First-principles data

We ran vdW-DF2 on chlorine replacing selenium (next to 2 Cd and 2 Hg) in Cd₂HgSe₂Te [Cm, No. 8] (1 in 12) and found that its calculated energy gap between occupied and unoccupied states is 0.000 eV.

We ran MS0 on the neutral antimony vacancy (site 1 of 5) in Bi₅Sb₇ [Cm, No. 8] (36-atom cell) and found that its calculated energy gap between occupied and unoccupied states is 0.000 eV.

We ran B3LYP on O substituting for Cl (site 1 of 2) in Bi2STeCl2 [P3m1] (1 in 8) and found that its calculated energy gap between occupied and unoccupied states is 0.000 eV.

We ran HSE06 hybrid DFT on InCu3Ga4O8 [Pmm2] and found that its calculated energy gap between occupied and unoccupied states is 0.000 eV.

When magnesium replacing scandium (8-fold site) in YSc₄Ir₅ [P4/mmm, No. 123] (1 in 16) is calculated with DFT (PBEsol), the calculated energy gap between occupied and unoccupied states is 0.000 eV.

When Y₄CSn₂ [I4/mmm, No. 139] is calculated with r2SCAN meta-GGA, the calculated energy gap between occupied and unoccupied states is 0.000 eV.

When tetradymite-type Sb₂SeTe₂ is calculated with optB88-vdW, the calculated energy gap between occupied and unoccupied states is 0.042 eV.

When CsVS₂O₈ [P3̄, No. 147] is calculated with HSE06 hybrid DFT, the calculated energy gap between occupied and unoccupied states is 3.200 eV and the maximum spin magnetic moment on a single atom is 1.669 μ_B.

When selenium replacing chlorine (site 3 of 3) in ordered ZnCl₁.₅Br₀.₅ [Pmm2, No. 25] (1 in 12) is calculated with rVV10, the calculated energy gap between occupied and unoccupied states is 0.702 eV.

When pyrite-type palladium dinitride is calculated with AM05 (remark: doubtful: the k-points may have missed a band edge, or a crossing of bands), the calculated energy gap between occupied and unoccupied states is 0.050 eV.

We ran BEEF-vdW on Ti substituting for Al (site 2 of 2) in In3AlAs4 [Cm] (1 in 6) (remark: doubtful: the moment doesn't fit the electron count, so bands are partly filled on this k-mesh) and found that its calculated energy gap between occupied and unoccupied states is 0.000 eV.

We ran HSE06 hybrid DFT on Ba substituting for Rb in RbGaH2 [Pnma] (1 in 16) and found that its calculated energy gap between occupied and unoccupied states is 0.000 eV.

We ran HSE06 hybrid DFT on Er substituting for Mg in LiNbO3-type MgTiO3 [R3c] (1 in 8) and found that its calculated energy gap between occupied and unoccupied states is 0.449 eV, its net μ_spin per cell is 2 μ_B and its maximum spin magnetic moment on a single atom is 2.472 μ_B.

When antimony replacing cadmium in Cd₂GeAs₄ [Pnma, No. 62] (1 in 8) is calculated with r²SCAN+rVV10, the calculated energy gap between occupied and unoccupied states is 0.000 eV.

We ran HSE06 hybrid DFT on tellurium replacing antimony (site 2 of 2) in In₄Ga₄As₅Sb₃ [Amm2, No. 38] (1 in 6) and found that its calculated energy gap between occupied and unoccupied states is 0.000 eV.

When a neutral cadmium antisite on the tin site (site 1 of 2) in CdSnO₂ [Pmm2, No. 25] (24-atom cell) is calculated with rev-vdW-DF2 (remark: doubtful: a label or description may not fit the structure that was computed), the calculated energy gap between occupied and unoccupied states is 0.208 eV.

We ran HSE12s on lead replacing indium in indium(III) arsenate [Cmcm, No. 63] (1 in 8) and found that its calculated energy gap between occupied and unoccupied states is 0.854 eV, its net μ_spin per cell is 1 μ_B and its maximum spin magnetic moment on a single atom is 0.233 μ_B.

We ran HSE06 hybrid DFT on cadmium replacing aluminum (site 5 of 6) in ordered AlAs₀.₅Sb₀.₅ [Pm, No. 6] (8.33% Cd) and found that its calculated energy gap between occupied and unoccupied states is 0.000 eV.

When the neutral germanium vacancy (site 9 of 11) in SnGe₁₁Si₂ [Cm, No. 8] (42-atom cell) is calculated with HSE06 hybrid DFT (remark: doubtful: the moment doesn't fit the electron count, so bands are partly filled on this k-mesh), the calculated energy gap between occupied and unoccupied states is 0.000 eV, the net μ_spin per cell is 1 μ_B and the maximum spin magnetic moment on a single atom is 0.072 μ_B.

We ran r2SCAN meta-GGA on chlorine on a lattice site (site 2 of 2) in 2H graphite (carbon) (6.25% Cl) and found that its calculated energy gap between occupied and unoccupied states is 0.000 eV.

When rhenium replacing titanium in tetragonal strontium titanium oxide (1 in 8) is calculated with HSE06 hybrid DFT, the calculated energy gap between occupied and unoccupied states is 1.434 eV, the net μ_spin per cell is 3 μ_B and the maximum spin magnetic moment on a single atom is 1.564 μ_B.

We ran DFT-LDA on the neutral lead vacancy (site 3 of 4) in Pb₂SnS₂Se [Pm, No. 6] (24-atom cell) and found that its calculated energy gap between occupied and unoccupied states is 0.000 eV.

We ran PBEsol+D3(BJ) on In₅Al₂Sb₇ [Imm2, No. 44] and found that its calculated energy gap between occupied and unoccupied states is 0.000 eV.

When a neutral Ga vacancy (site 4 of 4) in In2Ga4PAs5 [P3m1] (36-atom cell) is calculated with optB88-vdW, the calculated energy gap between occupied and unoccupied states is 0.000 eV.

When the neutral gallium vacancy (next to 2 P and 2 Sb) in Ga₂Al₂P₃Sb [Amm2, No. 38] (32-atom cell) is calculated with r2SCAN meta-GGA, the calculated energy gap between occupied and unoccupied states is 0.000 eV.

When the neutral silicon vacancy (site 3 of 5) in Ge₄Si₇C [R3, No. 146] (24-atom cell) is calculated with r2SCAN meta-GGA (remark: doubtful: the moment doesn't fit the electron count, so bands are partly filled on this k-mesh), the calculated energy gap between occupied and unoccupied states is 0.000 eV.

When the neutral arsenic vacancy (site 6 of 6) in In₃Ga₄PAs₆ [R3m, No. 160] (42-atom cell) is calculated with PBE0 (remark: doubtful), the calculated energy gap between occupied and unoccupied states is 0.000 eV, the net μ_spin per cell is 0.500 μ_B and the maximum spin magnetic moment on a single atom is 0.073 μ_B.

When cadmium replacing gold in AuAgF₆ [R3̄, No. 148] (1 in 4) is calculated with DFT (PBEsol), the calculated energy gap between occupied and unoccupied states is 0.000 eV.

We ran r2SCAN meta-GGA on cadmium replacing indium (site 1 of 2) in In₂Al₄N₅As [P3m1, No. 156] (1 in 6) and found that its calculated energy gap between occupied and unoccupied states is 0.000 eV.

When a neutral N interstitial in WGeAs [C2/m] (36-atom cell) is calculated with HSE06 hybrid DFT, the calculated energy gap between occupied and unoccupied states is 0.000 eV.

We ran DFT (PBEsol) on Cd substituting for V in LaVO4 [P21/c] (1 in 4) and found that its calculated energy gap between occupied and unoccupied states is 0.387 eV.

When a neutral Sn interstitial in TiSn3S8 [R-3m] (24-atom cell) is calculated with HSEsol (remark: doubtful: the moment doesn't fit the electron count, so bands are partly filled on this k-mesh), the calculated energy gap between occupied and unoccupied states is 0.000 eV, the net μ_spin per cell is 1 μ_B and the maximum spin magnetic moment on a single atom is 0.565 μ_B.